ωB97M-V//ωB97X-D3(BJ) run on the gas-phase protolysis Rh(EtCp)(CO)2 + HCOOH → Rh(HCOO)(CO)2 + EtCpH, EtCpH: 1-ethylcyclopentadiene (remark: this method missed its lab check on transition metals' reaction enthalpies) finished: ΔH of reaction at 298 K = 66.3 kJ/mol, reaction Gibbs free energy (T = 100 °C, p = 1 bar) = 64.3 kJ/mol, reaction Gibbs free energy (T = 200 °C, p = 1 bar) = 63.4 kJ/mol, reaction Gibbs free energy (T = 300 °C, p = 1 bar) = 62.4 kJ/mol, reaction Gibbs free energy (T = 400 °C, p = 1 bar) = 61.3 kJ/mol
ωB97M-V//ωB97X-D3(BJ) run on homogeneous gas reaction in which IrCl3 oxidatively adds N2H4 to afford Ir(NH2)2Cl3 (remark: this method missed its lab check on transition metals' reaction enthalpies; strong spin-orbit coupling is left out) finished: ΔH of reaction at 298 K = -271.7 kJ/mol, reaction Gibbs free energy (T = 100 °C, p = 1 bar) = -196.9 kJ/mol, reaction Gibbs free energy (T = 200 °C, p = 1 bar) = -177.6 kJ/mol, reaction Gibbs free energy (T = 300 °C, p = 1 bar) = -158.7 kJ/mol, reaction Gibbs free energy (T = 400 °C, p = 1 bar) = -140.2 kJ/mol
ωB97M-V//ωB97X-D3(BJ) run on reaction of NbCl4F with HF to form NbCl3F2 and HCl in the gas phase (remark: this method missed its lab check on transition metals' reaction enthalpies) finished: ΔH of reaction at 298 K = -37.5 kJ/mol, reaction Gibbs free energy (T = 100 °C, p = 1 bar) = -36.8 kJ/mol, reaction Gibbs free energy (T = 200 °C, p = 1 bar) = -36.6 kJ/mol, reaction Gibbs free energy (T = 300 °C, p = 1 bar) = -36.5 kJ/mol, reaction Gibbs free energy (T = 400 °C, p = 1 bar) = -36.3 kJ/mol
ωB97M-V//ωB97X-D3(BJ) (ωB97X-V for some structures) run on homogeneous gas reaction in which RuCl4 oxidatively adds H2O to afford RuH(OH)Cl4 (remark: this method missed its lab check on transition metals' reaction enthalpies; a ground state's spin is unsure; a structure keeps a stray imaginary mode; spin-contaminated; a species has a lower, rearranged form; the path may end in a higher isomer of the product) finished: ΔH of reaction at 298 K = 276.9 kJ/mol, reaction Gibbs free energy (T = 100 °C, p = 1 bar) = 315.7 kJ/mol, reaction Gibbs free energy (T = 200 °C, p = 1 bar) = 326.1 kJ/mol, reaction Gibbs free energy (T = 300 °C, p = 1 bar) = 336.3 kJ/mol, reaction Gibbs free energy (T = 400 °C, p = 1 bar) = 346.3 kJ/mol
PW6B95-D3(BJ)//ωB97X-D3(BJ) run on homogeneous gas reaction in which Ru(CH2CHCH2)2 oxidatively adds H2O to afford RuH(CH2CHCH2)2(OH) (remark: the same calculation in ωB97M-V missed its lab check on transition metals' reaction enthalpies) finished: ΔH of reaction at 298 K = -27.5 kJ/mol
PW6B95-D3(BJ)//ωB97X-D3(BJ) run on gas-phase ligand exchange between ScCl3 and GeH4 to form ScHCl2 and GeH3Cl (remark: not checked against measurements) finished: ΔH of reaction at 298 K = 155.5 kJ/mol
r2SCAN-D4//ωB97X-D3(BJ) run on the gas-phase protolysis HfCl2I2 + HI → HfClI3 + HCl (remark: the same calculation in ωB97M-V missed its lab check on transition metals' reaction enthalpies) finished: ΔH of reaction at 298 K = 18.0 kJ/mol
r2SCAN-D4//ωB97X-D3(BJ) run on reaction of MoOCl2F2 with HF to form MoOClF3 and HCl in the gas phase (remark: the same calculation in ωB97M-V missed its lab check on transition metals' reaction enthalpies) finished: ΔH of reaction at 298 K = -19.9 kJ/mol
PW6B95-D3(BJ)//ωB97X-D3(BJ) run on reaction of MoCl2F2 with HF to form MoClF3 and HCl in the gas phase (remark: the same calculation in ωB97M-V missed its lab check on transition metals' reaction enthalpies) finished: ΔH of reaction at 298 K = 15.0 kJ/mol
PBE0-D3(BJ)//ωB97X-D3(BJ) run on gas-phase abstraction pathway from GeCl2 + GeH3 to GeCl + GeH3Cl finished: ΔH of reaction at 298 K = 0.6 kJ/mol
ωB97M-V//ωB97X-D3(BJ) run on gas-phase protonolysis of the In–Cp bond in CpIn by CH3CH2OH, giving In(CH3CH2O) + CpH finished: ΔH of reaction at 298 K = 69.0 kJ/mol, reaction Gibbs free energy (T = 100 °C, p = 1 bar) = 62.5 kJ/mol, reaction Gibbs free energy (T = 200 °C, p = 1 bar) = 61.5 kJ/mol, reaction Gibbs free energy (T = 300 °C, p = 1 bar) = 60.7 kJ/mol, reaction Gibbs free energy (T = 400 °C, p = 1 bar) = 60.1 kJ/mol
PBE0-D3(BJ)//ωB97X-D3(BJ) run on gas-phase protolysis Pt(CH3)2(cod) + CH3CH2OH → Pt(CH3CH2O)(CH3)(cod) + CH4, cod: 1,5-cyclooctadiene (remark: the same calculation in ωB97M-V missed its lab check on transition metals' reaction enthalpies) finished: ΔH of reaction at 298 K = -27.7 kJ/mol